Computed values

- Tm2Cu2O5 (space group Pna21): r²SCAN+U (remark: 4f levels left out) hull distance 17 meV per atom, ρ_calc 8.03 g/cm³, μ_net without 4f moments 0.00 μB per formula unit
- tetragonal NpGaInCl6 (space group P42nm): r²SCAN+U hull distance 192 meV per atom, ρ_calc 3.39 g/cm³
- monoclinic BaP2TeO8 (space group C2/m): r2SCAN meta-GGA energy separation between the two highest valence bands 1.13 eV
- NaCeP2Se6 (space group P21/c): HSE06 hybrid DFT calculated energy gap 2.91 eV
- vacancy-ordered double perovskite NbCs2Cl6: r²SCAN+rVV10 mean atoms-in-molecules (AIM) charge on Cs 0.88 e, mean atoms-in-molecules (AIM) charge on Nb 2.20 e, mean atoms-in-molecules (AIM) charge on Cl -0.66 e
- rhombohedral In2Ti6Si2O49P12 (space group R-3): r2SCAN meta-GGA shear modulus G 49.4 GPa, Young's modulus 123 GPa, Poisson's ratio σ 0.24, ρ_calc 3.08 g/cm³, bulk modulus under hydrostatic loading 78.8 GPa, elastic anisotropy index Aᵁ 0.36
- orthorhombic AlGaCu2Sr (space group Imm2): r2SCAN meta-GGA ρλ product along the least favorable axis 16.5 ×10⁻¹⁶ Ω m²
- MgMnRuGa (space group F-43m): r2SCAN meta-GGA real part ε_1 of the complex permittivity for 633 nm light 3.0, imaginary permittivity ε″ at 633 nm 23
- TiV2W2 (space group P21/m): r2SCAN meta-GGA d ln μ/d ln V of the magnetic moment μ 10.7, bulk modulus under hydrostatic loading 192 GPa
- triclinic Tl4GeSiSe6 (space group P1): HSE06 hybrid DFT calculated minimum direct band gap 1.91 eV, calculated band-gap energy (incl. SOC) 1.68 eV, calculated E_g^dir (with SOC) 1.81 eV
- cubic PtMgBa2O6 (space group Fm-3m): r2SCAN meta-GGA d ln μ/d ln V of the magnetic moment μ 0.05, bulk modulus under hydrostatic loading 131 GPa
- tetragonal Fe5ZrHf4 (space group P4/mmm): r2SCAN meta-GGA d ln μ/d ln V of the magnetic moment μ 5.87, bulk modulus under hydrostatic loading 145 GPa
- orthorhombic MoMgKF6 (space group Imma): r²SCAN+U shifted to the HSE06 gap long-wavelength index of refraction 1.45, ε_inf 2.10, n at 589 nm 1.46, optical anisotropy Δn in the long-wavelength limit 0.019, birefringence Δn at 589 nm 0.020, ν_d 61
- Ti5MoGa2 (space group P-4m2): r2SCAN meta-GGA bare conduction-electron plasma energy E_p 3.24 eV, smallest principal value of unscreened ħω_p 2.94 eV, lowest plasmon energy ħω_pl 17.75 eV, Q_LSP (−ε′/ε″) at 633 nm 0.16, solar energy absorption of an opaque layer 38 %, T_vis of a 10 nm film 20 %
- tetragonal ZnAu2Ca3 (space group P4/mmm): r2SCAN meta-GGA plasma energy 6.18 eV, root-mean-square Fermi velocity 7.01 ×10⁵ m/s, product of electrical resistivity ρ and carrier mean free path λ 10.1 ×10⁻¹⁶ Ω m², min. plasma freq. 6.14 eV, maximum plasma energy ħω_p 6.27 eV, product of resistivity and electron mean free path along the most favourable axis 10.1 ×10⁻¹⁶ Ω m²
- rhombohedral PrNa2KCl6 (space group R3): r²SCAN+rVV10 (remark: 4f levels left out) calculated minimum direct band gap 5.60 eV